Calculated properties

AlN(10-10), with one F on each top Al and one H on each top N, surface Al atom (bonded to F and 3 N; 1.6 Å below the surface's top heavy atom; one of 6 alike)
functional: r2SCAN on r2SCAN+rVV10 geometries
ground-state partial charge on Al from Bader analysis: 2.43 e
Bader charge of Al with the core hole (hole charge included): 2.80 e

alpha-alumina, V_Al-Hᵢ associate, charge state -2
functional: r2SCAN meta-GGA
q_Bader(Al) for one atom 2.8 Å from the defect center: 2.51 e
q_Bader(Al) for one atom 2.9 Å from the defect center: 2.51 e
3-atom average of the O net atomic charge (Bader) at 3.0 Å from the defect center: -1.68 e
q_Bader(Al) for one atom 3.0 Å from the defect center: 2.51 e
q_Bader(Al) for one atom 3.1 Å from the defect center: 2.51 e